At the PBEsol level, SnSi3O8 (C2, no. 5) shows a static relative permittivity of 4.8. At the PBE level, elemental silicon clathrate VIII (+2.4% [001] uniaxial strain) shows a static relative permittivity of 12.2. Experiment gives unstrained Si (Fd-3m) a static permittivity of 11.8 (298 K). At the PBEsol level, AlGaB2N4 (Amm2, no. 38) (+2% [001] uniaxial strain) shows a static relative permittivity of 10.5. At the r2SCAN+D3(BJ)-ATM level, CuAlTi2O6 (R3, no. 146) (remark: doubtful) shows a static relative permittivity of 25.8.